Calculated properties

- Cr (110)/orthorhombic perovskite-structured YAlO3 (001) stack: r2SCAN+rVV10 with HSE06 band edges φBn 2.84 eV
- In0.4375Al0.3125Ga0.25P/In0.25Al0.75P interface on a (001) GaAs substrate: HSE06+SOC conduction-band edge of In0.25Al0.75P above that of In0.4375Al0.3125Ga0.25P -0.269 eV, valence-band edge of In0.4375Al0.3125Ga0.25P above that of In0.25Al0.75P 0.171 eV, calculated Eg(In0.4375Al0.3125Ga0.25P) 2.147 eV, calculated Eg(In0.25Al0.75P) 2.049 eV
- monolayer MoS2 on Mg(0001): r2SCAN+rVV10 work per unit area to rigidly separate the interface 0.646 J/m², interfacial separation d_int 2.654 Å, contact work function 3.953 eV, E_vac(with sheet) − E_vac(without sheet) 0.702 eV
- Al0.9375Ga0.0625P0.25Sb0.75/Hg0.3125Zn0.3125Mg0.375Se on InP(110): HSE06+SOC (remark: this method failed a lab check: barrier for electrons) conduction-band edge of Hg0.3125Zn0.3125Mg0.375Se above that of Al0.9375Ga0.0625P0.25Sb0.75 -0.579 eV
- MoN on CdTe(110): r2SCAN with HSE06 band edges (remark: this method failed a lab check: a barrier's change between two contacts on one III–V crystal; this method failed a lab check: a barrier's change between two nitrides or other such compounds on Si or Ge) φBn 0.52 eV, φBp 0.72 eV
- tetragonal ZrAl3 (001)/orthorhombic LaInO3 (001) interface: r2SCAN+rVV10 (remark: this method failed a lab check: work of separation) ideal work of separation 2.51 J/m²
- cubic HoAs (100)/cubic TbAs (100) interface: r2SCAN+rVV10 ideal work of separation 1.87 J/m², shortest interatomic distance across the interface 2.88 Å, work function of HoAs minus that of TbAs 0.06 eV
- Pd(001) on Ga2O3(0001) (corundum structure): r2SCAN+rVV10 with HSE06 band edges φBn 2.17 eV [lab value: Pd on Ga2O3 (β): Schottky barrier for electrons = 1.27 eV (1.1e+17 carriers per cm³, n-type, e-beam evaporated contact, ideality factor 1.05, I-V)]
- β-Al0.75In0.5Ga0.75O3/β-In0.5Ga1.5O3 interface on a (001) β-Al0.75In0.5Ga0.75O3 substrate: a dielectric-dependent hybrid+SOC (remark: this method failed a lab check: barrier for holes) valence-band edge of β-Al0.75In0.5Ga0.75O3 above that of β-In0.5Ga1.5O3 -0.023 eV
- HfSi on diamond(001): r2SCAN with HSE06 band edges (remark: this method failed its lab check) φBn 3.82 eV, φBp 1.47 eV
- Pbcn Mo2C(010) on R-3 MgTiO3(10-14): r2SCAN+rVV10 shortest interatomic distance across the interface 2.06 Å, dipole-induced potential shift at the interface 0.34 eV
- Ge/Si0.125Ge0.875 interface on a (110) Ge substrate: HSE06+SOC conduction-band edge of Si0.125Ge0.875 above that of Ge -0.038 eV, valence-band edge of Ge above that of Si0.125Ge0.875 0.089 eV, calculated Eg(Ge) 0.716 eV, calculated Eg(Si0.125Ge0.875) 0.767 eV
- tetragonal CdSiAs2 (110) covered by tetragonal AlGaAs2 (112) [zincblende (110)], lattice match 3: r2SCAN+rVV10 with dielectric-dependent hybrid r2SCAN band edges (remark: not checked against measurements) valence-band edge of AlGaAs2 above that of CdSiAs2 -0.11 eV, conduction-band edge of AlGaAs2 above that of CdSiAs2 0.20 eV
- GaAs0.625P0.375/Al0.25Ga0.75P interface on a (110) GaAs0.625P0.375 substrate: HSE06+SOC conduction-band edge of Al0.25Ga0.75P above that of GaAs0.625P0.375 -0.138 eV, valence-band edge of GaAs0.625P0.375 above that of Al0.25Ga0.75P 0.402 eV, calculated Eg(GaAs0.625P0.375) 1.818 eV, calculated Eg(Al0.25Ga0.75P) 2.082 eV
- S in place of Ge or Si at the interface of C49-TiSi2(010) on Si0.5Ge0.5(001), 1.62×10¹⁴ per cm²: r²SCAN (remark: a nearly equal site gives another shift; a lone dopant may differ; an idealized interface; this method failed its lab check) E(solute at interface) − E(solute in bulk Si0.5Ge0.5) -3.15 eV, interface segregation energy relative to bulk C49-TiSi2 -2.52 eV, dopant partitioning energy, C49-TiSi2 relative to Si0.5Ge0.5 -0.64 eV, ΔSBH for electrons (doped − undoped) -0.05 eV
- Pt (001)/zircon-structured HfSiO4 (101) stack: r2SCAN+rVV10 (remark: this method failed a lab check: a work of adhesion's change between two substrates) ideal work of separation 1.62 J/m², work of adhesion (lesser of the work of separation and twice the metal surface energy) 1.62 J/m², wetting angle 111 degrees
- cubic Si (110)/cubic Ge (110) interface, lattice match 3: r2SCAN+rVV10 work of separation W_sep 3.00 J/m², shortest interatomic distance across the interface 2.41 Å, dipole-induced energy shift at the interface 0.10 eV
- ZrBi on a GaN (0001) substrate: r²SCAN interfacial energy per unit area (γ_int) 1.19 J/m²
- Al2O3/crystalline MoNbN2 interface, with 2 O/nm² at the interface: r²SCAN (remark: a learned potential made the glass; this method failed its lab check) effective work function of the metal on the dielectric 4.685 eV
- GaN/LuTbO3 interface: dielectric-dependent PBE0 (remark: a learned potential made the glass; 4f levels left out) calculated Eg,ins 5.537 eV
- cubic PbSe (111) covered by hexagonal WSe2 (0001): r2SCAN+rVV10 with HSE06 band edges valence-band edge of WSe2 above that of PbSe -0.98 eV
- CuS on a 6H-SiC (0001) substrate: r²SCAN interfacial energy per unit area (γ_int) 1.69 J/m²
- I-42d ZnGeAs2(101) on I-42d ZnSiAs2(101), fit 2: r2SCAN+rVV10 with dielectric-dependent hybrid r2SCAN band edges (remark: not checked against measurements) valence-band edge of ZnGeAs2 above that of ZnSiAs2 0.28 eV, conduction-band edge of ZnGeAs2 above that of ZnSiAs2 -0.52 eV
- Bi2Te3/MoS2 bilayer: r2SCAN+rVV10 with HSE06 band edges (remark: this method failed a lab check: barrier for holes) valence-band edge of MoS2 above that of Bi2Te3 -0.556 eV
- cubic FeNi3 (110)/cubic GeTe (110): r2SCAN+rVV10 with HSE06 band edges (remark: this method failed a lab check: a barrier's change between two metals on one substrate) φBn 0.07 eV, φBp 0.21 eV
- R-3c TeO3(01-12) on Fdd2 PtF4(010): r2SCAN+rVV10 with HSE06 band edges valence-band edge of TeO3 above that of PtF4 -1.33 eV, conduction-band edge of TeO3 above that of PtF4 -1.49 eV
- Nb3Os on a Si (110) substrate: r2SCAN with HSE06 band edges (remark: this method failed its lab check) φBn 0.39 eV, φBp 0.73 eV
- Pm-3m BaMoO3(100) on I4/mmm Ba2HfS4(001): r2SCAN+rVV10 with HSE06 band edges (remark: this method failed a lab check: a barrier's change between two metals on one substrate) φBn -0.13 eV, φBp 1.75 eV
- Zr2Pd on AlN(10-10): r²SCAN interfacial energy per unit area (γ_int) 1.11 J/m²
- B substituting for Si at the C49-TiSi2(131)/Si(111) interface, 1.3×10¹⁴ atoms/cm²: r²SCAN (remark: another sort of site lies lower; an idealized interface; this method failed its lab check) energy of segregation from the silicon interior to the interface -0.60 eV, interface segregation energy relative to bulk C49-TiSi2 -0.01 eV, impurity energy difference between bulk C49-TiSi2 and bulk Si, E(C49-TiSi2) − E(Si) -0.59 eV, ΔSBH for electrons (doped − undoped) 0.03 eV
- HfO2/BiNb interface: r²SCAN (remark: a learned potential made the glass) vacuum work function of the separated metal slab 4.136 eV, unrelaxed Wad 0.358 J/m²
- rhombohedral BaB2O4 (11-20)/trigonal SrZn2As2 (0001) interface: r2SCAN+rVV10 ideal work of separation 0.76 J/m², shortest interatomic distance across the interface 1.94 Å, dipole-induced potential shift at the interface -1.59 eV